1. subsurface sulfur occupying an interstitial position in Ir(111), 1.7 S atoms/nm², most stable site up to 2.15 Å deep: RPBE on rescaled rev-vdW-DF2 geometries (remark: the same calculation in rev-vdW-DF2 missed its lab check on pure metals; metastable, as a structure with a displaced host atom lies lower) E_abs(S) relative to gas-phase H₂S minus H₂ (negative = energetically favorable) 2.26 eV, energy relative to the adsorbed state S* 4.10 eV